DFT results

Task: estimate the r²SCAN+rVV10 result for the reaction Co(CO)3(NO) → Co(CO)2(NO)* + CO* on bare (0001) face of ruthenium (1.01 nm² periodic slab model) (remark: the saddle may be that of another motion).
Answer: dTS(Co–C) of the bond cleaved in the reaction 1.96 Å, lower bound on the magnitude of the imaginary vibrational frequency at the transition state 43 cm-1 and ΔE_ZPE of the transition state with respect to the isolated reactants -0.07 eV